First-principles data

Calculations on antiperovskite Li3OBr with r²SCAN yield a change of the gap with temperature near 300 K at a fixed lattice, with r2SCAN's phonons of -0.508 meV/K.